crystal; symmetry; method; result
Y3Mg2Sb3O14; R-3m, #166; r2SCAN meta-GGA; "electric field gradient V_zz at Y -7.97 ×10²¹ V/m²; asymmetry parameter of the electric field gradient at Y 0.63; electric field gradient V_zz at Sb -15.4 ×10²¹ V/m²; asymmetry parameter of the electric field gradient at Sb 0.29; magnitude of the Sb quadrupole coupling constant 202 MHz; highest Sb NQR frequency 59.7 MHz"
Ba10Sb4O3; I4/mmm, #139; r²SCAN+rVV10; "elastic constant C11 79.1 GPa; elastic constant C12 25.1 GPa; elastic constant C13 26.3 GPa; elastic constant C33 66.0 GPa; elastic constant C44 20.3 GPa; elastic constant C66 23.7 GPa"
Mg3IrIn3; P63/mmc, #194; r2SCAN meta-GGA; K_0 54 GPa
EuCrAmSnO6; F-43m, #216; r²SCAN+U; "Eu 5d projected DOS at the Fermi level (states/eV per Eu atom) 0.016; Eu 4f projected DOS at the Fermi level (states/eV per Eu atom) 5.65; Cr 3d projected DOS at the Fermi level (states/eV per Cr atom) 0.015; Am 6d projected DOS at the Fermi level (states/eV per Am atom) 0.029; Am 5f projected DOS at the Fermi level (states/eV per Am atom) 3.69; Sn 5s projected DOS at the Fermi level (states/eV per Sn atom) 0.00"
LaYNiCu; Amm2, #38; r2SCAN meta-GGA; volume per atom 22.3 Å^3/atom
LaCrMoO6; P-31c, #163; r²SCAN+U; "electric field gradient V_zz at O -1.70 ×10²¹ V/m²; asymmetry parameter of the electric field gradient at O 0.43; magnitude of the O quadrupole coupling constant 1.05 MHz; highest O NQR frequency 0.305 MHz"
BaLa2F8; C2/m, #12; r2SCAN meta-GGA; "electric field gradient V_zz at Ba -13.8 ×10²¹ V/m²; asymmetry parameter of the electric field gradient at Ba 0.57; magnitude of the Ba quadrupole coupling constant 78.6 MHz; highest Ba NQR frequency 41.4 MHz; electric field gradient V_zz at La 6.02 ×10²¹ V/m²; asymmetry parameter of the electric field gradient at La 0.39"
DyIr3B2; P6/mmm; r2SCAN meta-GGA; "Ir–B nearest-neighbor distance 2.21 angstrom; minimum Dy–Dy interatomic distance 3.12 angstrom"
Ba3Mg2In7; R-3m, #166; r2SCAN meta-GGA; "Ba 5d projected DOS at the Fermi level (states/eV per Ba atom) 0.53; In 5s projected DOS at the Fermi level (states/eV per In atom) 0.076; In 5p projected DOS at the Fermi level (states/eV per In atom) 0.39"
Ti4Ga2CN; P-3m1, #164; r2SCAN meta-GGA; "L* value 78; CIELAB red-green coordinate a* -4; b* (CIELAB color) 7; C* value in CIELAB color space 8"
BaSrSi4; Pnma, #62; r2SCAN meta-GGA; enthalpy of formation -0.39 eV atom⁻¹
BaIn2(P2O7)2; C2/c, #15; r2SCAN meta-GGA; m_e* 0.52 m0
C12H12F4O8Zn; P-1; r²SCAN + spin-orbit coupling; "SOC-induced valence-band spin splitting 0.00 meV; α (VB spin splitting) 0.00 eV Å; conduction-electron spin splitting 0.00 meV; conduction-band spin-splitting coefficient α 0.00 eV Å"
Hf2NiRu; P4/mmm, #123; r2SCAN meta-GGA; "Hf–Ni nearest-neighbor distance 2.76 angstrom; Hf–Ru nearest-neighbor distance 2.79 angstrom"
Rb3HSe2O8; C2/m, #12; r2SCAN meta-GGA; "DOS effective mass m_d* of the conduction band 0.57 m0; conduction band effective density of states N_c at room temperature 1.1e+19 per cm³; energy difference between the first and second conduction bands 0.98 eV; hole eff. mass 8.1 m0; density-of-states mass m_d* for holes 8.4 m0; effective density of states for holes at room temperature 6.1e+20 per cm³"
La2Ir4SnSi3; P-4m2; r2SCAN meta-GGA; "Sn 5s electron count per atom (filled states) 1.3; occupied Sn 5s band center relative to the Fermi level -8.39 eV; Sn 5p electron count per atom (filled states) 2.6; occupied Sn 5p band center relative to the Fermi level -4.11 eV; Si 3p electron count per atom (filled states) 2.8; occupied Si 3p band center relative to the Fermi level -4.05 eV"